With DFT-r2SCAN, we obtain for RuTi4 in R-3m, rhombohedral a V/N of 15.9 A^3/atom.